When CuAl2CrTi2S8 [Cm] is calculated with r2SCAN, the Cu 3d orbital occupancy per atom is 9.7, the occupied Cu 3d band center relative to the Fermi level is -2.71 eV, the Al 3p orbital occupancy per atom is 1.6, the Cr 3d orbital occupancy per atom is 4.7, the occupied Cr 3d band center relative to the Fermi level is -3.34 eV and the Ti 3d orbital occupancy per atom is 2.7.
When Ba2NdRuO6 [Fm-3m] is calculated with r2SCAN, the O 2p orbital occupancy per atom is 5.0 and the oxygen 2p band centre (filled states only, valence band top at zero) is -2.46 eV.